MgSe2 in Pnnm, #58 by r2SCAN -> ρ 4.34 g/cm³, decomposition energy (negative if stable) 40 meV/atom, cohesive energy (E_coh) 3.21 eV atom⁻¹
Mg2Mn(CN2)3 in P-3m1, #164 by r2SCAN -> E_form -0.60 eV atom⁻¹
K2N in Fmmm by optB86b-vdW -> E_form -0.06 eV atom⁻¹
Al2Si7C7N2 in Pmn2_1, #31 by HSE06 with spin-orbit coupling where it matters, over all directions -> conduction-band effective mass 0.33 m₀
InSnS2 in P4/mmm by r2SCAN+rVV10 -> total magnetic moment per atom 0.00 Bohr magnetons per atom
GaSn2VO6 in R3, #146 by r2SCAN -> E_form -1.80 eV atom⁻¹
ZnGa2GeN4 in I-42m, #121, temperature: 300 by Boltzmann equation in r2SCAN -> directionally averaged lattice contribution to the thermal conductivity at 300 K (DFT, r2SCAN) 88.6 W m⁻¹ K⁻¹, lattice contribution to the thermal conductivity along the least conducting axis at 300 K, calculated by solving the BTE with the r²SCAN functional 86.96 W m⁻¹ K⁻¹, ratio of largest to smallest principal lattice thermal conductivity at 300 K from the phonon Boltzmann equation at the r²SCAN level 1.06, ⟨Γ/ω⟩ (phonon BTE, r2SCAN, 300 K) 0.39 %, Wigner coherence term as a fraction of the total lattice thermal conductivity at 300 K (r2SCAN, Boltzmann transport) 0.20 %
ZnGa4P4S in R3m, #160 by Boltzmann equation in r2SCAN+rVV10 -> ratio of largest to smallest principal lattice thermal conductivity at 300 K from the phonon Boltzmann equation at the r²SCAN level 1.38, lattice contribution to the thermal conductivity along the least conducting axis at 300 K, calculated by solving the BTE with the r²SCAN functional 26.12 W m⁻¹ K⁻¹, ⟨Γ/ω⟩ (phonon BTE, r2SCAN, 300 K) 0.85 %, average lattice thermal conductivity at 300 K (r2SCAN+rVV10) 32.8 W m⁻¹ K⁻¹
Cs4Hf2OF12 in P1, #1 by r2SCAN+rVV10 -> cell volume per atom 18.6 A^3/atom
Cu2ZnTiS4 in I-4, #82, temperature: 300, bands: hse06, doping: 19 by Boltzmann transport at a constant relaxation time (r2SCAN's bands fitted to HSE06's, with spin-orbit coupling) -> Seebeck coefficient at 300 K and an electron concentration of 10¹⁹ cm⁻³ in the constant relaxation time approximation -282 μV/K, electron conductivity effective mass at 300 K and a carrier concentration of 10¹⁹ cm⁻³ 0.88 m₀, n-type complexity factor N_v*K* at 300 K and n = 10¹⁹ cm⁻³ 1.0, n-type PF_max (300 K, τ = 10 fs) 4.0 μW/(cm K²), peak thermoelectric power factor (PF) for electrons along the most favorable axis at 300 K with a constant relaxation time of 10 fs 6.4 μW/(cm K²), ratio of the maximum n-type power factor along the best axis to the worst-axis power factor at the same carrier concentration and 300 K 2.3
Mg2Ir3Sb in P-3m1, (10-11) surface by r2SCAN -> WF 4.23 eV
vanadium(II) oxide in Pmmn, #59, temperature: 300, mass of: V, mass: 24.3 by Boltzmann equation in r2SCAN+U, with V's mass set to 24.3 (remark: without scattering by spins) -> κ_l,avg (300 K, BTE, r2SCAN+U, mass of one element modified) 104.87 W m⁻¹ K⁻¹, largest eigenvalue of the κ_l tensor at 300 K (Peierls–Boltzmann equation, r2SCAN+U, mass of one species rescaled) 128.15 W m⁻¹ K⁻¹, κ_lat along the lowest-conductivity axis (T = 300 K, BTE, r²SCAN+U, mass of one atomic species changed) 88.94 W m⁻¹ K⁻¹, max/min anisotropy of κ_lat at 300 K from the r2SCAN+U phonon BTE with mass substitution on one element 1.44, average κ_L without isotope scattering at 300 K (r2SCAN+U BTE, one element's mass changed) 105.23 W m⁻¹ K⁻¹, κ_L along a at 300 K (r2SCAN+U BTE, one element's mass changed) 128.15 W m⁻¹ K⁻¹
SrAg4Au in P-6m2 by r2SCAN, from the Fermi surface -> direction-averaged plasma frequency 6.24 eV
HfTa2Nb5 in R3m, #160 by r2SCAN -> B_0 169 GPa
NaGa3(N3)N3 in Pmn2_1, #31, (010) facet by r2SCAN -> ionisation energy 5.31 eV
RuWO4 in Cmmm by r2SCAN+U -> cell volume per atom 11.0 A^3/atom
Li3Hg5Bi in P-62m, #189, (11-20) facet by PBEsol -> specific surface energy 0.53 J m⁻²
PbSc2O2 in I4/mmm by r2SCAN -> total magnetic moment per atom 0.00 Bohr magnetons per atom
As2TeO8 in P2_1/c, #14 by r2SCAN+rVV10 -> B_0 98 GPa
delafossite CuRhO2 in R-3m, temperature: 300 by r2SCAN+U -> lattice thermal conductivity along the most conductive direction at 300 K (BTE, r2SCAN+U) 73.63 W m⁻¹ K⁻¹, average lattice thermal conductivity of the isotopically pure crystal at 300 K (BTE, r2SCAN+U) 73.35 W m⁻¹ K⁻¹, Γ_4ph/Γ_total of heat-carrying phonons at 300 K (r2SCAN+U, BTE) 22.3 %, phonon mean free path at 50% cumulative lattice thermal conductivity at 300 K (BTE, r2SCAN+U) 79.4 nm, a-axis lattice thermal conductivity κ_lat at 300 K (r2SCAN+U, phonon BTE) 73.63 W m⁻¹ K⁻¹, r2SCAN+U phonon thermal conductivity in the b direction at 300 K from the Boltzmann transport equation 73.63 W m⁻¹ K⁻¹
KFeOS in Cmcm, #63 by r2SCAN -> B_0 39 GPa
Sn11As4 in F-43m by r2SCAN+rVV10 -> B_0 40 GPa
Zr5Al2SiN in C2/m, #12 by PBEsol -> ρ_el-ph (T = 300 K, lowest-resistivity direction) 109.56 μΩ·cm, maximum-to-minimum directional resistivity ratio 2.38, resistivity due to phonon scattering at 77 K, calculated with Ziman's formula 31.15 μΩ·cm, relative temperature coefficient of the electron-phonon resistivity, d(ln ρ)/dT, at 300 K 0.358 % per K, Drude transport lifetime τ_tr at T = 300 K 5.1 fs, Drude plasma frequency ω_p from PBEsol 2.38 eV
Ag2HgZn2 in R-3m, #166 by r2SCAN+rVV10, from the Fermi surface -> direction-averaged plasma frequency 7.14 eV
PbHfO4 in Cmmm, temperature: 300, grain: 20 by r2SCAN -> LTC in the direction of easiest heat flow at 300 K from the phonon Boltzmann equation at the r2SCAN level 28.53 W m⁻¹ K⁻¹, average LTC at 300 K excluding isotope scattering, from r2SCAN Boltzmann transport calculations 21.98 W m⁻¹ K⁻¹, τ_4ph⁻¹/τ_tot⁻¹ for heat-carrying modes (r2SCAN-BTE, T = 300 K) 4.7 %, r2SCAN BTE mean free path Λ_50 at 50% thermal conductivity accumulation at 300 K 46.9 nm, r2SCAN phonon thermal conductivity in the a direction at 300 K from Boltzmann transport theory 20.04 W m⁻¹ K⁻¹, b-axis lattice thermal conductivity at 300 K from the Boltzmann transport equation with r2SCAN 17.10 W m⁻¹ K⁻¹
KB15N15(N3) in Pm, #6 by r2SCAN+rVV10 -> E_form -1.25 eV atom⁻¹
BaZn2Se3 in Pmn2_1, #31 by r2SCAN+rVV10 -> cell volume per atom 27.2 A^3/atom
Ca2ZnFeSi4O12 in C2, #5 by r2SCAN+U -> cell volume per atom 11.2 A^3/atom
CuBO2 in I-4m2, #119, temperature: 300, grain: 20, mass of: B, mass: 27.0 by Boltzmann equation in r2SCAN+U, with B's mass set to 27 -> off-diagonal fraction of the phonon thermal conductivity at 300 K in an r2SCAN+U BTE calculation with the mass of one atomic species changed 0.35 %, ratio of four-phonon to total scattering for heat-transporting modes at T = 300 K in an r2SCAN+U BTE calculation with the mass of one atomic species altered 13.8 %, mean free path Λ_50 at which the normalised cumulative κ_lat reaches 0.5 (r²SCAN+U BTE, one element's mass modified, T = 300 K) 51.8 nm, κ_L along a at 300 K (r2SCAN+U BTE, one element's mass changed) 94.09 W m⁻¹ K⁻¹, r2SCAN+U phonon thermal conductivity in the b direction at 300 K from the Boltzmann transport equation with one element's atomic mass changed 94.09 W m⁻¹ K⁻¹, κ_L along c at 300 K (r2SCAN+U BTE, modified mass for one element) 53.20 W m⁻¹ K⁻¹
Rb2WO2F4 in Ama2, #40 by r2SCAN -> B_0 29 GPa
Ga4Ge3O12 in C2/m, #12, (001) facet by r2SCAN -> specific surface energy 1.01 J m⁻²
Fe6GeTe6S2 in C222, #21 by r2SCAN -> cell volume per atom 26.0 A^3/atom